antipolar o-HfO<sub>2</sub> (001) film (Pbca, freestanding, 6 cation layers thick), indexed on a 10.0 × 5.2 × 5.0 Å cell, with 2 × (O replaced by NH) on each face per 52 Å² cell | r2SCAN+rVV10 (remark: not checked against measurements) | surface energy γ (mean of both faces, relative to the crystal and free NH3 and H2O at 0 K) 2.6 J/m² | excess energy over the bulk monoclinic (P21/c) polymorph and free NH<sub>3</sub> and H<sub>2</sub>O molecules at 0 K 732.9 meV per cation | bulk energy of the parent phase with respect to monoclinic P21/c bulk 24.0 meV per cation | formation energy per NH replacing one O of the pristine slab, using NH<sub>3</sub> and producing H<sub>2</sub>O (negative if favorable) 0.665 eV
freestanding (110)-oriented cubic Fm-3m ZrO<sub>2</sub> thin film with a thickness of 3 cation layers, bare, held to its symmetry | LDA on r2SCAN+rVV10 geometries (remark: not checked against measurements; keeps its phase only while its symmetry is held) | surface energy γ (mean of both faces) 2.0 J/m² | excess energy over the monoclinic bulk crystal (space group P21/c) 1590.8 meV per cation | absolute vacuum-level difference between the two surfaces 0.00 eV
slab model of the tetragonal Hf<sub>0.5</sub>Zr<sub>0.5</sub>O<sub>2</sub> (112) surface (P42/nmc, free-standing, 8 cation layers), indexed on a 3.6 × 3.6 × 5.2 Å cell, Hf and Zr in alternate planes, with 3 NH3 taken up on each face per 37 Å² cell | r2SCAN on r2SCAN+rVV10 geometries (remark: not checked against measurements; it may have no barrier to the lower form; only metastable) | surface energy γ (mean of both faces, relative to the crystal and free NH3 at 0 K) 0.4 J/m² | E<sub>rel</sub> w.r.t. monoclinic P21/c bulk and NH<sub>3</sub>(g) at 0 K 239.2 meV per cation
aluminum (Al) (space group No. 225), (221)-oriented surface, unreconstructed, vicinal to (111) | RPBE on rescaled PBEsol geometries (remark: not checked against measurements) | surface energy γ 0.9 J/m²; vs measured: Al (fcc, Fm-3m): mean surface energy = 1.169 J/m² (polycrystal, ultrasonic measurement)
PtAl2 (space group Fm-3m), (211) surface | RPBE//rev-vdW-DF2 (remark: not checked against measurements; the surface reconstructs far from this termination) | surface energy γ 1.2 J/m²
scandium monosilicide (ScSi) (space group No. 63), (131)-oriented surface, outer planes as cut: Sc/Sc/Si2/Sc at depths of 0.0/1.4/1.7/2.1 Å, axes: 4.0 × 9.9 × 3.7 Å | optB88-vdW//rev-vdW-DF2 (remark: not checked against measurements) | surface energy γ (at mid-range chemical potentials) 2.1 J/m²
(001)-oriented freestanding β-Ga<sub>2</sub>O<sub>3</sub> (C2/m) film 6 cation layers thick, indexed on a 12.2 × 3.0 × 5.8 Å cell, at -2% biaxial strain, bare | r2SCAN on r2SCAN+rVV10 geometries (remark: not checked against measurements) | surface energy γ (mean of both faces, relative to the equally strained crystal) 1.8 J/m² | energy relative to the bulk β (C2/m) phase without strain 354.3 meV per cation | energy of the equally strained crystal that it was cut from relative to the bulk β (C2/m) phase without strain 28.1 meV per cation | absolute vacuum-level difference between the two surfaces 0.00 eV
tungsten disilicide (WSi<sub>2</sub>), (3 3 -2)-oriented surface, C11b structure, unreconstructed, vicinal to (110), lowest-energy edge termination in PBEsol at midway chemical potentials, whose least coordinated atom is Si with 5 neighbours, with 1 more Si atom per period than the crystal and its terraces would have | GGA-PBEsol (remark: not checked against measurements) | surface energy γ (chemical potentials midway between the pure elements' limits) 2.5 J/m²
ruthenium monosilicide (RuSi) (space group No. 221), (100)-oriented surface, outer planes as cut: Ru/Si/Ru/Si at depths of 0.0/1.5/2.9/4.4 Å | r2SCAN+rVV10//rev-vdW-DF2 (remark: not checked against measurements) | surface energy γ (at mid-range chemical potentials) 3.4 J/m²
Pt2Si (space group I4/mmm), (103) surface, outer planes as cut: Pt/Si/Pt/Pt at depths of 0.0/0.4/0.9/1.8 Å, axes: 4.0 × 4.0 × 6.0 Å | optB88-vdW//rev-vdW-DF2 (remark: not checked against measurements) | surface energy γ 1.7 J/m²
hafnium monosilicide (HfSi) (space group No. 62), (111)-oriented surface, outer planes as cut: Hf/Hf/Si/Hf at depths of 0.0/0.3/0.6/0.7 Å, axes: 6.9 × 3.8 × 5.2 Å | RPBE//rev-vdW-DF2 (remark: not checked against measurements) | surface energy γ (at mid-range chemical potentials) 2.4 J/m²
vanadium disilicide (VSi<sub>2</sub>) (space group No. 180), (10-13)-oriented surface, outer planes as cut: V2/Si/Si2/V at depths of 0.0/0.3/0.6/0.9 Å | optB88-vdW//rev-vdW-DF2 (remark: not checked against measurements) | surface energy γ (at mid-range chemical potentials) 2.7 J/m²
free-standing (110) film of 7 cation layers cut from zinc blende (F-43m) GaN, indexed on a 4.5 × 4.5 × 4.5 Å cell, bare | one-shot HSE06 on r2SCAN+rVV10 orbitals and geometries (remark: not checked against measurements) | surface energy γ (mean of both faces) 1.9 J/m² | energy relative to bulk wurtzite (P63mc) 512.9 meV per cation | energy of the crystal that it was cut from relative to the bulk wurtzite (P63mc) phase 17.9 meV per cation
titanium monosilicide (TiSi) (space group No. 62), (101)-oriented surface, outer planes as cut: TiSi/Si/Si/Si at depths of 0.0/0.4/1.2/1.5 Å, axes: 6.5 × 3.6 × 5.0 Å | RPBE//rev-vdW-DF2 (remark: not checked against measurements) | surface energy γ (at mid-range chemical potentials) 1.6 J/m²
free-standing (110)-cut membrane of rutile-structured SnO<sub>2</sub> (P42/mnm) comprising 8 cationic layers, bare | PBEsol on r2SCAN+rVV10 geometries (remark: not checked against measurements) | surface energy γ (mean of both faces) 1.2 J/m² | energy relative to bulk rutile (P42/mnm) 194.5 meV per cation | absolute vacuum-level difference between the two surfaces 0.00 eV
unsupported (0001) nanosheet of 4 cation layers taken from the wurtzite polymorph of ZnO (P6_3mc), 2×2 cell, with 2 × (F⁻ added on the positive face and H⁺ added on the negative face) per 36 Å² cell | LDA on r2SCAN+rVV10 geometries (remark: not checked against measurements) | surface energy γ (mean of both faces, relative to the crystal and free HF at 0 K) 0.4 J/m² | energy above the bulk hexagonal wurtzite phase (P63mc) plus free HF at 0 K 103.3 meV per cation